Formula	Space group	Functional	CIE 1976 lightness	CIE 1976 a* coordinate	CIE b*	CIELAB chroma
Rb2NaMgF6	Fm-3m	r2SCAN	9	-4	-9	10
Ni4Rh	I4/mmm	r2SCAN	87	1	0.00	1
Hf3CuAu2Al3	P-62m	r2SCAN	79	-4	3	5
Mg5In2Si2	Cmce	r2SCAN	84	2	-4	5
Ag6SnBi	P-6m2	r2SCAN	85	1	0.00	1
BaAg2AuZn	Imm2	r2SCAN	83	4	-1	4
Ag4Te3Se2	C2/m	r2SCAN+rVV10	67	-1	4	4
Pa2AsON	P3m1	r2SCAN	70	-10	5	11
Heusler Fe2VSn	-	r2SCAN	79	-2	0.00	2
SrAuIn4	Pmma	r2SCAN	87	-1	-2	2
BaSrAgSn	F-43m	r2SCAN	74	-5	-12	13
Ca2Rh4SbAs3	P-4m2	r2SCAN	75	2	10	10
Hf2TaCo	P4/mmm	r2SCAN	79	2	7	7
Ba2RhCu2	R-3m	r2SCAN+rVV10	71	1	-4	4
Ti2NiP2	P63/mmc	r2SCAN	74	3	-2	4
Ca2Rh5Ga4	Fmmm	r2SCAN	78	0.00	5	5
TaNbMo2	F-43m	r2SCAN	82	0.00	1	1
ScMg6Ag	P4/mmm	r2SCAN	88	1	1	2
PrRuSn	Pnma	r2SCAN	74	-1	-2	2
Pt3AgGa2	P4/mmm	r2SCAN	78	1	2	2
Nb4GaSi	P4/mcc	r2SCAN	79	1	0.00	1
ScTiSnC	P63mc	r2SCAN	77	1	5	5
Ca5Cu2Sn	I4/mcm	r2SCAN	80	1	9	9
Sc4Co3Au	P4/mmm	r2SCAN	71	1	-5	6